1. In6P2As3Sb (#10), Sb(P) (q = 0) center, 24-atom supercell, elemental reference states: HSE06 (remark: doubtful: it includes the strain energy of another functional's geometry) formation energy E_f -0.03 eV
2. Mg5NiO6 (#12): RS-DDH computed maximum bandgap in the neighbourhood of the Fermi energy 6.087 eV, computed HOMO-LUMO gap 6.087 eV, maximum atom-resolved spin moment 1.702 μB
3. Rh2Co3Ni (#156): rev-vdW-DF2 net magnetization 1.01 μ_B/atom
4. Mg4Co (I4/m), Cd substituting for Mg, 1 in 20: r2SCAN ΔE_sub -0.11 eV
5. NbAsSe5 (#11), free-standing 2D crystal, 1L: v2-sregTM electron work function 4.77 eV
6. TeAs2 (#164), V(As) (q = 0) center (site 1 of 3), 63-atom host supercell, Te-rich regime: r2SCAN+D3(BJ) (remark: doubtful) formation energy E_f 1.43 eV
7. In3Ga5Se6S2 (P3m1), neutral Ga vacancy (site 5 of 5), 48-atom cell, from the pure elements: r2SCAN+D3(BJ) formation energy E_f 3.07 eV
8. Au7CdAg2 (C2/m): PET-MAD-S 1.6 (machine-learned potential) cell volume per atom 17.9 A^3/atom
9. Sr2NiCuP2 (P-6m2): PET-OMat-S (machine-learned potential) elastic stiffness c44 38.41 GPa, ν_VRH 0.234, vL (polycrystal) 5.139 km s⁻¹, speed of sound (shear waves, polycrystal) 3.030 km s⁻¹, Debye characteristic temperature from elastic data 365.0 K
10. GeSi5 (#11), (010) face, slab thickness 7.7 Å, H-passivated: r2SCAN+rVV10 computed minimum direct band gap 1.415 eV
11. Sc3ZrN4 (#65): r2SCAN lattice parameter a 6.391 Å, unit-cell edge length b 9.030 Å, lattice parameter c 3.196 Å
12. CdHgO2 (#166), (11-20) face, 5.2 Å thick: SOGGA γ_surf 0.52 J/m2
13. Cr8B3C (#5): r2SCAN density 7.006 g/cm^3, mean nearest-neighbour distance 2.137 Å, lattice parameter a 4.165 Å, unit-cell edge length b 14.39 Å, lattice parameter c 4.175 Å, ∠(a, c) of the conventional cell 119.3 degrees
14. CaSe2O5 (#15): HISS computed minimum direct band gap 5.855 eV
15. AuCu2GaTe4 (#121), Zn(Ga) center, substitution level 1/4: MACE-MPA-0 (machine-learned potential) ΔE_sub 0.41 eV
16. PdGa (#198), (001) face, 9.8 Å thick: N12 (remark: doubtful: it includes the strain energy of another functional's geometry) γ_surf 1.26 J/m2